DFT results

According to r2SCAN+rVV10 shifted to the HSE06 gap, RbLi2CuSe2 [I4/mmm] has a refractive index at long wavelengths of 2.03, an electronic permittivity of 4.14, a refractive index at 589 nm of 2.12, a birefringence at long wavelengths of 0.207, a birefringence at 589 nm of 0.246 and a Abbe number of 17. At the r2SCAN+rVV10 shifted to the HSE06 gap level, C13H18N4O3S [P-1] shows a refractive index at long wavelengths of 1.81, an electronic permittivity of 3.27, a refractive index at 589 nm of 1.89, a birefringence at long wavelengths of 0.489, a birefringence at 589 nm of 0.632 and a Abbe number of 10. At the r2SCAN shifted to the HSE06 gap level, silver selenite [P2_1/c, monoclinic] shows a refractive index at long wavelengths of 2.09, an electronic permittivity of 4.38, a refractive index at 589 nm of 2.16, a birefringence at long wavelengths of 0.082, a birefringence at 589 nm of 0.086 and a Abbe number of 23. According to r2SCAN+rVV10 shifted to the HSE06 gap, (C6H12N10)Cl2 [P-1, triclinic] has a refractive index at long wavelengths of 1.81, an electronic permittivity of 3.28, a refractive index at 589 nm of 1.91, a birefringence at long wavelengths of 0.530, a birefringence at 589 nm of 0.720 and an onset of direct absorption at 1 per μm of 3.18 eV. According to r2SCAN+rVV10 shifted to the HSE06 gap, NaCa2InCl8 [P2/m] has a refractive index at long wavelengths of 1.72, an electronic permittivity of 2.95, a refractive index at 589 nm of 1.74, a birefringence at long wavelengths of 0.026, a birefringence at 589 nm of 0.028 and a Abbe number of 39. According to r2SCAN+U shifted to the HSE06 gap, Cs2MnF5 [P4/mmm, tetragonal] has a refractive index at long wavelengths of 1.47, an electronic permittivity of 2.17, a refractive index at 589 nm of 1.48, a birefringence at long wavelengths of 0.036, a birefringence at 589 nm of 0.038 and a Abbe number of 65. According to r2SCAN+U shifted to the HSE06 gap, BaMgCrF7 [P2_1/c, monoclinic] has a refractive index at long wavelengths of 1.52, an electronic permittivity of 2.30, a refractive index at 589 nm of 1.53, a birefringence at long wavelengths of 0.011, a birefringence at 589 nm of 0.012 and a Abbe number of 84. At the r2SCAN shifted to the HSE06 gap level, Ca2PbZrO6 [R3] shows a refractive index at long wavelengths of 2.04, an electronic permittivity of 4.17, a refractive index at 589 nm of 2.10, a birefringence at long wavelengths of 0.043, a birefringence at 589 nm of 0.047 and a Abbe number of 23. According to r2SCAN+U shifted to the HSE06 gap, Ca3Fe2Zr2SiO12 [I4_1/acd, tetragonal] has a refractive index at long wavelengths of 1.92, an electronic permittivity of 3.68, a refractive index at 589 nm of 1.96, a birefringence at long wavelengths of 0.007, a birefringence at 589 nm of 0.010 and a Abbe number of 31. At the r2SCAN+rVV10 shifted to the HSE06 gap level, C7H5Cl2O2Re [P2_1/m, monoclinic] shows a refractive index at long wavelengths of 1.93, an electronic permittivity of 3.72, a refractive index at 589 nm of 1.99, a birefringence at long wavelengths of 0.140, a birefringence at 589 nm of 0.158 and a Abbe number of 20. At the r2SCAN shifted to the HSE06 gap level, Ag3Ga2AlSe6 [I-4, tetragonal] shows a refractive index at long wavelengths of 2.59, an electronic permittivity of 6.69, a refractive index at 589 nm of 2.89, a birefringence at long wavelengths of 0.045, a birefringence at 589 nm of 0.131 and an onset of direct absorption at 1 per μm of 1.84 eV. According to r2SCAN+U shifted to the HSE06 gap, Mn3Cr2O8 [C2/m] has a refractive index at long wavelengths of 2.33, an electronic permittivity of 5.44, a refractive index at 589 nm of 2.47, a birefringence at long wavelengths of 0.285, a birefringence at 589 nm of 0.354 and a Abbe number of 11. At the r2SCAN+rVV10 shifted to the HSE06 gap level, TlCaBiI6 [P312] shows a refractive index at long wavelengths of 2.28, an electronic permittivity of 5.20, a refractive index at 589 nm of 2.47, a birefringence at long wavelengths of 0.004, a birefringence at 589 nm of 0.003 and a Abbe number of 8.3. According to r2SCAN+rVV10 shifted to the HSE06 gap, KNa2BS3 [Pmmn] has a refractive index at long wavelengths of 1.85, an electronic permittivity of 3.44, a refractive index at 589 nm of 1.91, a birefringence at long wavelengths of 0.208, a birefringence at 589 nm of 0.244 and a Abbe number of 20. At the r2SCAN+U shifted to the HSE06 gap level, KNa2TiF6 [P1] shows a refractive index at long wavelengths of 1.40, an electronic permittivity of 1.96, a refractive index at 589 nm of 1.41, a birefringence at long wavelengths of 0.013, a birefringence at 589 nm of 0.014 and a Abbe number of 77. According to r2SCAN+rVV10 shifted to the HSE06 gap, BaZnTiSe4 [P4/nbm, tetragonal] has a refractive index at long wavelengths of 2.39, an electronic permittivity of 5.73, a refractive index at 589 nm of 2.57, a birefringence at long wavelengths of 0.091, a birefringence at 589 nm of 0.118 and a Abbe number of 9.4. At the r2SCAN shifted to the HSE06 gap level, KScSiS4 [P2_1, monoclinic] shows a refractive index at long wavelengths of 2.21, an electronic permittivity of 4.87, a refractive index at 589 nm of 2.31, a birefringence at long wavelengths of 0.126, a birefringence at 589 nm of 0.156 and a Abbe number of 16. According to r2SCAN shifted to the HSE06 gap, Y3AlO6 [R-3, rhombohedral] has a refractive index at long wavelengths of 1.87, an electronic permittivity of 3.48, a refractive index at 589 nm of 1.89, a birefringence at long wavelengths of 0.006, a birefringence at 589 nm of 0.006 and a Abbe number of 51. At the r2SCAN+U+rVV10 shifted to the HSE06 gap level, MgMn4Cr2O12 [C2, monoclinic] shows a refractive index at long wavelengths of 2.32, an electronic permittivity of 5.38, a refractive index at 589 nm of 2.47, a birefringence at long wavelengths of 0.402, a birefringence at 589 nm of 0.484 and a Abbe number of 9.5. According to r2SCAN shifted to the HSE06 gap, bismuth vanadate [Pnna, orthorhombic] has a refractive index at long wavelengths of 2.43, an electronic permittivity of 5.92, a refractive index at 589 nm of 2.57, a birefringence at long wavelengths of 0.163, a birefringence at 589 nm of 0.202 and a Abbe number of 14. In experiments on BiVO4 (phase not stated), the refractive index is 2.45 (single crystal, at 670 nm, mean refractive index). At the r2SCAN shifted to the HSE06 gap level, GaSb4F13 [I-4, tetragonal] shows a refractive index at long wavelengths of 1.71, an electronic permittivity of 2.92, a refractive index at 589 nm of 1.74, a birefringence at long wavelengths of 0.034, a birefringence at 589 nm of 0.037 and a Abbe number of 33. According to r2SCAN+rVV10 shifted to the HSE06 gap, YGaF6 [C2/m, monoclinic] has a refractive index at long wavelengths of 1.49, an electronic permittivity of 2.22, a refractive index at 589 nm of 1.50, a birefringence at long wavelengths of 0.060, a birefringence at 589 nm of 0.062 and a Abbe number of 98. At the r2SCAN+rVV10 shifted to the HSE06 gap level, K2OsCOBr5 [Pnma, orthorhombic] shows a refractive index at long wavelengths of 1.97, an electronic permittivity of 3.87, a refractive index at 589 nm of 2.35, a birefringence at long wavelengths of 0.065, a birefringence at 589 nm of 0.152 and an onset of direct absorption at 1 per μm of 2.06 eV. According to r2SCAN shifted to the HSE06 gap, Mg3Zr2TiN6 [C2/m, monoclinic] has a refractive index at long wavelengths of 2.78, an electronic permittivity of 7.73, a refractive index at 589 nm of 3.06, a birefringence at long wavelengths of 0.279, a birefringence at 589 nm of 0.379 and an onset of direct absorption at 1 per μm of 2.85 eV.